Calculated properties

compound & case & theory & remark & result \\
\hline
adsorbate-free Ta(110) & surface Ta atom (bonded to 10 Ta, and to Mo and 2 Cl of the adsorbate; level with the adsorbate-free surface's top heavy atom; one of 2 alike) beside intact adsorbed MoCl5, coverage 0.81 per nm² & RPBE ΔSCF on r2SCAN+rVV10 geometries & its lab check passed, but had no case like this; at best metastable, as a reacted form is lower & Ta 4f7/2 binding energy (referenced to the Fermi level, calibrated to one measured line) 22.05 eV; Ta 4f7/2 relative binding energy (substrate line set to zero) 0.48 eV \\
structurally distorted (100)-oriented cubic TaN with a bare surface & surface Ta atom (bonded to H and 5 N; 0.6 Å below the adsorbate-free surface's top heavy atom) beside intact adsorbed SiH(NMe2)3, coverage 0.65 per nm² & RPBE ΔSCF on r2SCAN+rVV10 geometries & its lab check passed, but had no case like this; the thin slab distorts; the surface is metastable, as it has a lower form; the slab is probably too thin, so it may be 0.4 eV off; its calibration, in a metal, may not carry over & Ta 4f7/2 binding energy (referenced to the Fermi level, calibrated to one measured line) 23.71 eV \\